DFT results

Rb<sub>3</sub>HCl<sub>2</sub> in P-3m1, no. 164 | PBEsol | lowest zone-center optical phonon frequency (negative if imaginary) 46.47 cm-1 | average high-frequency dielectric constant 2.536 | zero-frequency electronic refractive index (directional average) 1.593 | birefringence Δn (n<sub>e</sub> − n<sub>o</sub>) 0.000
LaAsS in Pnma, (010) surface, 7.9 Å film | r2SCAN | E<sub>surf</sub> 0.93 J m⁻²
GaAl<sub>6</sub>As<sub>6</sub>Sb in Cm, no. 8 | HSE06 | calculated width of the largest electronic gap close to E<sub>F</sub> 1.655 eV | calculated ε(lowest unoccupied) − ε(highest occupied) 1.655 eV
Pb<sub>4</sub>SnS<sub>5</sub> in I4/m, no. 87, (110) face, 6.6 Å film | WC | E<sub>vac</sub> − E<sub>VBM</sub> 4.12 eV